Computed values

Within ωB97M-V//ωB97X-D3(BJ), bond scission in a free Ir(OH)3 molecule to form Ir(OH)2 and OH (remark: not checked against measurements; a ground state's spin is unsure; spin-contaminated) is found to have a bond dissociation energy (BDE) at 0 K of 3.15 eV.
the gas-phase dissociation SnH2(NH2)2 → SnH2(NH2) + NH2 was studied in PBE0-D3(BJ)//ωB97X-D3(BJ) (remark: not checked against measurements), where its bond dissociation energy (BDE) at 0 K equals 2.99 eV.
the reaction ScFCl2(g) → ScFCl(g) + Cl(g) was studied in r2SCAN-D4//ωB97X-D3(BJ) (remark: not checked against measurements), where its bond dissociation energy (BDE) at 0 K equals 5.26 eV.
Within r2SCAN-D4//ωB97X-D3(BJ), the gas-phase dissociation InCl3(PMe3) → InCl2(PMe3) + Cl (remark: not checked against measurements) is found to have a bond dissociation energy (BDE) at 0 K of 3.98 eV.